Calculations on a C atom (bonded to 2 H and 2 C; one of 2 alike) of intact adsorbed BuSH on bare Mo(110) (coverage 0.89 per nm²) with PBEsol ΔSCF on r²SCAN+rVV10 geometries (remark: its lab check passed, but had no case like this; at best metastable, as a reacted form is lower; the hole is probably overscreened in this small cell; a charge-transfer final state, so the main line may lie higher) yield a C 1s binding energy (referenced to the Fermi level, calibrated to one measured line) of 285.12 eV. With HSE06 on r²SCAN geometries, we obtain for a Zn atom (neighbours O at 1.91 and 1.96 Å; H at 1.55 Å; nearest metal Zn at 3.03 Å; 1.55 Å from the defect) at interstitial H (charge -1; as H on metal; nearest metals Zn at 1.6 Å, Ga at 2.4 Å, Ga at 2.6 Å, Zn at 3.3 Å and Zn at 3.4 Å) in amorphous InGaZnO4 generated with a cooling rate of 270 K/ps (remark: such values missed their lab check; a learned potential made the glass; usually not the lowest form at this charge; includes a lasting rearrangement of the glass) an electric quadrupole interaction constant C_Q(⁶⁷Zn) of 49.5 MHz and an electric-field-gradient (EFG) asymmetry η of 0.70. Calculations on epitaxial Nb strained to the in-plane lattice of Mg(0001) with rev-vdW-DF2 (remark: the same calculation in r2SCAN+rVV10 missed its lab check on wetting) yield an energy change per atom on transferring metal from its unstrained bulk to monolayer 1 (negative when it wets) of 1.85 eV, a formation energy per atom of monolayer 2 relative to the unstrained bulk metal of -0.30 eV, a formation energy per atom of monolayer 3 relative to the unstrained bulk metal of 0.23 eV, an energy per unit area to cover the bare substrate with one monolayer taken from the bulk metal of 3.36 J/m2 and an energy per atom to bury the first monolayer beneath the top substrate layer of -0.75 eV. With PBEsol (partly with r²SCAN force constants) + T-matrix and Boltzmann transport, we obtain for Hf(Ga) in α-gallium sesquioxide (charge +1, no free-carrier scattering, 1e20 defects/cm³, 300 K, relaxation-time approximation) (remark: the same calculation in r2SCAN missed its lab check on dopants that give free carriers; the defect's scattering is probably a little low) a frequency below which phonons contribute 50% of κL of 2.4 THz and a phonon MFP Λ at κ_cum/κL = 50% of 52 nm. With RPBE//r²SCAN+rVV10, we obtain for the reaction O-H* + SiMeCl3 → O-SiMeCl2* + HCl (first ligand exchange) on α-cristobalite SiO2(101) with 4.9 single silanols per nm² (1.63 nm² cell) (remark: not checked against measurements) an energy change on reactant adsorption (adsorbed minus separated) of 0.15 eV, an overall reaction energy ΔE (isolated reactants → isolated products) of -0.07 eV, an E(separated products) − E(separated reactants) at the best site found of -0.07 eV, a reaction energy ΔEr before product desorption, referenced to the separated reactants of -0.15 eV and a desorption energy of the gas-phase product of 0.08 eV. Calculations on a polar Pca2_1 Hf0.5Zr0.5O2(001) slab between the (110) faces of two tungsten electrodes shorted together (8 cation planes thick, ordered alloy, bcc W strained to fit the film, abrupt single-domain model, polarization counted from cubic fluorite, with 1/2 H added for each outermost cation at its top interface, polarized away from the top interface, planes counted from the interface that the polarization points away from) with r²SCAN+rVV10 (remark: not checked against measurements) yield a DOS at the Fermi level in cation layer 7 of 0.0084 per eV per cation and a DOS at the Fermi level in cation layer 8 of 0.22 per eV per cation. With B2GP-PLYP-D3(BJ)//ωB97X-D3(BJ), we obtain for the ScCl2(CO) + Cl channel of gas-phase ScCl3(CO) dissociation (remark: not checked against measurements) a BDE(0 K) of 4.93 eV. With ωB97X-D3(BJ), we obtain for the gas-phase proton-transfer reaction ScBr3 + HCOOH → Sc(HCOO)Br2 + HBr an internuclear separation of the reacting Sc–Br bond in the first reactant of 2.41 angstrom, a MBO(Sc–Br) for the reacting bond in the first reactant of 1.12, a Sc partial charge in the first reactant (Hirshfeld scheme) of 0.59 e, a separation between the H and O atoms of the second reactant's reacting bond of 0.97 angstrom and a Mayer bond order of the reacting H-O bond in the second reactant of 0.95.